{"formula": "BaMgCu2", "sg": "R3m", "xc": "hybrid DFT (HSE06)", "frequency of the lowest Γ-point optical mode (negative values denote imaginary frequencies) [cm^-1]": 54.19}
{"formula": "D022 WNi3", "xc": "PET-OMat-S (machine-learned potential)", "frequency of the lowest Γ-point optical mode (negative values denote imaginary frequencies) [cm^-1]": 166.9}
{"formula": "Y3PtNi2", "sg": "P4/mmm", "xc": "hybrid DFT (HSE06)", "frequency of the lowest Γ-point optical mode (negative values denote imaginary frequencies) [cm^-1]": 52.36}
{"formula": "CoPt2Ni", "sg": "P2/m", "xc": "HSE12", "frequency of the lowest Γ-point optical mode (negative values denote imaginary frequencies) [cm^-1]": 101.5}
{"formula": "Ta2CrMn2Fe", "sg": "C2/m", "xc": "DFT (PBEsol)", "frequency of the lowest Γ-point optical mode (negative values denote imaginary frequencies) [cm^-1]": 143.3}
{"formula": "TaNbCo2Si2", "sg": "P-4m2", "xc": "WC", "frequency of the lowest Γ-point optical mode (negative values denote imaginary frequencies) [cm^-1]": 149.6}
{"formula": "Mg3ZnO4", "sg": "C2/m", "case": "3 GPa", "xc": "DFT (PBEsol)", "frequency of the lowest Γ-point optical mode (negative values denote imaginary frequencies) [cm^-1]": 158.7, "mean phonon thermal conductivity κ_ph at a temperature of 300 K [W/mK]": 15.73, "average κ_L at room temperature (isotopically pure) [W/mK]": 16.44}
{"formula": "fluorite-type PtGa2", "sg": "Fm-3m", "case": "+2% uniaxial strain along [001], other dimensions held", "xc": "SevenNet-0 (machine-learned potential)", "frequency of the lowest Γ-point optical mode (negative values denote imaginary frequencies) [cm^-1]": 122.6}